Simulation summary

TiAgB (P-3m1, No. 164) was studied in DFT-r2SCAN, where its resistivity times mean free path along worst axis equals 40.5 ×10⁻¹⁶ Ω m².

Within DFT-r2SCAN, Zr3Cu4Zn4 (C2/m, No. 12) is found to have a resistivity times mean free path along worst axis of 22.9 ×10⁻¹⁶ Ω m².

NiTe (R-3m) was studied in r²SCAN+rVV10, where its resistivity times mean free path along worst axis equals 15.0 ×10⁻¹⁶ Ω m².

Within DFT-r2SCAN, Mg2Ta2Ir3 (R-3m) is found to have a resistivity times mean free path along worst axis of 23.6 ×10⁻¹⁶ Ω m².

Within DFT-r2SCAN, Sc2Nb3Ge3 (Amm2) is found to have a resistivity times mean free path along worst axis of 57.9 ×10⁻¹⁶ Ω m².

BaY4In5 (P4/mmm, No. 123) was studied in DFT-r2SCAN, where its resistivity times mean free path along worst axis equals 72.8 ×10⁻¹⁶ Ω m².

Dy3Rh3Ga8 (Immm) was studied in DFT-r2SCAN, where its resistivity times mean free path along worst axis equals 30.0 ×10⁻¹⁶ Ω m².

Within DFT-r2SCAN, Zn5Ga2 (Ibam, No. 72) is found to have a resistivity times mean free path along worst axis of 11.9 ×10⁻¹⁶ Ω m².

Zr2Ni4Al3 (Cmce, No. 64) was studied in DFT-r2SCAN, where its resistivity times mean free path along worst axis equals 21.1 ×10⁻¹⁶ Ω m².

Within DFT-r2SCAN, FeRh5Ga6 (Immm, No. 71) is found to have a resistivity times mean free path along worst axis of 28.2 ×10⁻¹⁶ Ω m².

CoNi6Pt5 (Immm, No. 71) was studied in DFT-r2SCAN, where its resistivity times mean free path along worst axis equals 7.95 ×10⁻¹⁶ Ω m² and its spin polarisation of current equals 36 %.

La2RuAgN (P4/mmm, No. 123) was studied in DFT-r2SCAN, where its resistivity times mean free path along worst axis equals 18.7 ×10⁻¹⁶ Ω m².